According to r²SCAN+rVV10, Sr2Au2Sb (C2/m) has a 5d-projected electron count per Au site in the occupied bands of 9.8, an occupied Au 5d band center relative to the Fermi level of -4.39 eV, a 5s-projected electron count per Sb site in the occupied bands of 1.8, an occupied Sb 5s band center relative to the Fermi level of -9.26 eV, a 5p-projected electron count per Sb site in the occupied bands of 4.5 and an occupied Sb 5p band center relative to the Fermi level of -2.37 eV.
According to r2SCAN, AgPS2 (R-3) has a mean Ag Bader volume of 20.0 Å³, a mean P Bader volume of 19.6 Å³ and a mean S Bader volume of 22.8 Å³.
According to r2SCAN, Sc2GeTe (R-3m) has a volume-normalised absorption cross-section of a small spherical particle in water over 400–700 nm of 14 μm²/μm³ and a volume-normalised absorption cross-section of a small spherical particle in water over 700–1350 nm of 4.4 μm²/μm³.
At the r2SCAN level, SrSbS3 (Pnma) shows a 5s-projected electron count per Sb site in the occupied bands of 1.7, an occupied Sb 5s band center relative to the Fermi level of -9.32 eV, a 5p-projected electron count per Sb site in the occupied bands of 2.4, a 3p-projected electron count per S site in the occupied bands of 4.8 and an occupied S 3p band center relative to the Fermi level of -2.99 eV.